Calculated properties

orthorhombic Y7In3N2 in Cmmm, (0 1 0) facet; RPBE; RPBE E_ads(N2, molecular): -0.29 eV
orthorhombic NbSi in Pnma, (2 1 0) facet; RPBE; RPBE E_ads(N2, molecular): -0.31 eV
tetragonal Zr10ReSb5 in I422, (1 0 0) facet; RPBE; RPBE E_ads(N2, molecular): -2.71 eV
orthorhombic HfZrN in Pmn2_1, (0 1 1) facet; RPBE; RPBE E_ads(N2, molecular): -1.72 eV
cubic Sr3GaO in Pm-3m, (1 0 0) facet; RPBE; RPBE E_ads(N2, molecular): -0.29 eV
hexagonal TaGe2 in P6_222, (11-21) facet; RPBE; RPBE E_ads(N2, molecular): -0.68 eV
cubic Ho4PdGa12 in Im-3m, (1 0 0) facet; RPBE; RPBE E_ads(N2, molecular): -0.29 eV
rhombohedral Sm2Rh3Zn in R-3m, (01-12) facet; RPBE; RPBE E_ads(N2, molecular): -0.67 eV
tetragonal Hf2Cu2In in P4_2/mnm, (1 0 1) facet; RPBE; RPBE E_ads(N2, molecular): -1.05 eV
tetragonal LaCu2Sn2 in P4/nmm, (1 1 2) facet; RPBE; RPBE E_ads(N2, molecular): -0.14 eV
rhombohedral Ti4NH3 in R-3m, (0001) facet; RPBE; RPBE E_ads(N2, molecular): -3.42 eV
tetragonal Er2FeGa8 in P4/mmm, (0 0 1) facet; RPBE; RPBE E_ads(N2, molecular): -0.26 eV
cubic Fe2MoAl in Fm-3m, (1 1 0) facet; RPBE; RPBE E_ads(N2, molecular): -0.38 eV
ScTi3N4 in Cmmm, (201) surface; RPBE; RPBE E_ads(N2, molecular): -0.10 eV
orthorhombic Mn2Co3Ga in Immm, (0 0 1) facet; RPBE; RPBE E_ads(N2, molecular): -0.24 eV
Mn4FeGa in C2/m, (001) surface; RPBE; RPBE E_ads(N2, molecular): -0.31 eV
YIrZn2 in Cmcm, (010) surface; RPBE; RPBE E_ads(N2, molecular): -0.21 eV
orthorhombic YNi5Si3 in Pnma, (1 0 0) facet; RPBE; RPBE E_ads(N2, molecular): -0.65 eV
tetragonal Zr2Co2Zn in P4/mbm, (2 0 1) facet; RPBE; RPBE E_ads(N2, molecular): -0.74 eV
MnRu4Ga3 in Im-3m, (110) surface; RPBE; RPBE E_ads(N2, molecular): -0.54 eV
cubic Fe3Al in Fm-3m, (1 1 0) facet; RPBE; RPBE E_ads(N2, molecular): -0.35 eV
orthorhombic Ti2AlSi3 in Amm2, (0 0 1) facet; RPBE; RPBE E_ads(N2, molecular): -0.23 eV
tetragonal Th4AlGe in I422, (2 1 1) facet; RPBE; RPBE E_ads(N2, molecular): -2.87 eV
tetragonal Y11Ge10 in I4/mmm, (1 0 1) facet; RPBE; RPBE E_ads(N2, molecular): -1.37 eV
orthorhombic ZrNiSi2 in Cmcm, (1 3 1) facet; RPBE; RPBE E_ads(N2, molecular): -0.41 eV
tetragonal ZrCoGa2 in I4mm, (1 1 0) facet; RPBE; RPBE E_ads(N2, molecular): -0.53 eV
YSi2 in P6/mmm, (10-11) surface; RPBE; RPBE E_ads(N2, molecular): -0.11 eV
tetragonal YFe2B2 in I4/mmm, (0 0 1) facet; RPBE; RPBE E_ads(N2, molecular): -0.41 eV
hexagonal DyMgAg in P-62m, (11-21) facet; RPBE; RPBE E_ads(N2, molecular): -1.12 eV
orthorhombic NbGaGe in Fdd2, (1 1 0) facet; RPBE; RPBE E_ads(N2, molecular): -0.42 eV
cubic TiFeCoAl in F-43m, (1 1 0) facet; RPBE; RPBE E_ads(N2, molecular): -1.29 eV
trigonal Ba6PtAu in P-31c, (10-10) facet; RPBE; RPBE E_ads(N2, molecular): -1.13 eV